Calculated properties

At the r2SCAN+D4 level, a Ga2AlBAs4(11-20) slab in R3m, No. 160 (7.7 Å film) shows a surface energy of 0.73 J/m2.
According to r2SCAN+rVV10, a KNaZnO2(001) slab in C2/c, No. 15 (8.9 Å film) has a surface energy of 0.67 J/m2.
At the r²SCAN level, the (100) surface of FeCoGa in I4mm (5.7 Å film) shows a surface energy of 1.90 J/m2.
At the HSE06 level, an Ag2CdSiS2Se2(110) slab in Fmm2, No. 42 (8.5 Å film) shows a surface energy of 0.62 J/m2.
According to HSE06, a CoPdNi2(100) slab in I-4m2, No. 119 (5.4 Å film) (remark: doubtful: it includes the strain energy of another functional's geometry) has a surface energy of 1.36 J/m2.
At the HSE06 level, a Zr2RuZn(110) slab in P4/mmm, No. 123 (6.9 Å film) (remark: doubtful: it includes the strain energy of another functional's geometry) shows a surface energy of 1.87 J/m2.
According to PBEsol, a Ba2Sr6Ca(100) slab in C2/m, No. 12 (12.5 Å film) has a surface energy of 0.45 J/m2.
According to HISS, the (10-10) surface of Ba2Mg6Sn3 in P-62m (15.1 Å film) (remark: doubtful: it includes the strain energy of another functional's geometry) has a surface energy of 0.58 J/m2.
At the MACE-MPA-0 (machine-learned potential) level, a KCuH2(110) slab in C2/m, No. 12 (8.3 Å film) (remark: doubtful) shows a surface energy of 0.44 J/m2.
According to MACE-MPA-0 (machine-learned potential), a rock-salt silver(I) chloride(001) slab in Fm-3m, No. 225 (8.2 Å film) has a surface energy of 0.15 J/m2.
At the HISS level, the (010) surface of GeSi2O6 in C2/c (11.1 Å film) (remark: doubtful: it includes the strain energy of another functional's geometry) shows a surface energy of 2.23 J/m2.
At the EAM (force field) level, the (11-20) surface of Co2AgAl4 in R-3m (4.2 Å film) shows a surface energy of 1.38 J/m2.
According to rev-vdW-DF2, a La2STe2(010) slab in Cmc21, No. 36 (8.8 Å film) (remark: doubtful: it includes the strain energy of another functional's geometry) has a surface energy of 0.84 J/m2.
At the PET-OMAD-S (machine-learned potential) level, the (001) face of caesium borohydride (CsBH4) in F-43m, No. 216 (7.2 Å film) shows a surface energy of 0.08 J/m2.
According to r2SCAN+rVV10, a WIrCo2(001) slab in Cmcm, No. 63 (8.3 Å film) (remark: doubtful: it includes the strain energy of another functional's geometry) has a surface energy of 3.13 J/m2.
According to r²SCAN, a MgPd6Ag5(010) slab in Cmmm, No. 65 (18.0 Å film) has a surface energy of 1.31 J/m2.
According to WC, an Au4Ag5(110) slab in I4/mmm, No. 139 (18.3 Å film) (remark: doubtful: it includes the strain energy of another functional's geometry) has a surface energy of 1.14 J/m2.
At the HSEsol level, a HfZrNb2N4(11-20) slab in P3m1, No. 156 (7.6 Å film) (remark: doubtful: it includes the strain energy of another functional's geometry) shows a surface energy of 2.79 J/m2.
According to optPBE-vdW, a LiBiF4(001) slab in I41/a, No. 88 (11.2 Å film) (remark: doubtful: it includes the strain energy of another functional's geometry) has a surface energy of 0.66 J/m2.
According to LDA, a CaPb(110) slab in P4/mmm, No. 123 (15.1 Å film) (remark: doubtful: it includes the strain energy of another functional's geometry) has a surface energy of 0.63 J/m2.
At the PBEsol level, a WCu4Al3(110) slab in P4/mmm, No. 123 (5.8 Å film) shows a surface energy of 1.68 J/m2.
According to MEAM (force field), a Mn3Fe4(11-20) slab in R3m, No. 160 (4.9 Å film) (remark: not the ground state) has a surface energy of 1.93 J/m2.
At the OFR2 level, a LaPd4In2(101) slab in I4/mmm, No. 139 (13.1 Å film) (remark: doubtful: it includes the strain energy of another functional's geometry) shows a surface energy of 1.13 J/m2.
At the BEEF-vdW level, the (110) surface of Pd4Cu5 in I4/mmm (17.0 Å film) (remark: doubtful: it includes the strain energy of another functional's geometry) shows a surface energy of 1.38 J/m2.